First-principles data

[HSE06] monoclinic Zn3In2Se6 (Cm): theoretical smallest valence-to-conduction band separation at the same k-point = 1.80 eV
[HSE06] monoclinic Ag2Zn2TeO6 (C2/m): theoretical smallest valence-to-conduction band separation at the same k-point = 2.27 eV, theoretical electronic band gap E_g with SOC included = 2.12 eV
[HSE06] hexagonal Li3As (P63/mmc): theoretical electronic band gap = 1.18 eV
[LDA against the same mixture relaxed again] orthorhombic Ti3B3N (Cmcm), compare: mixture: formation energy with respect to competing phases (LDA) = 28 meV/atom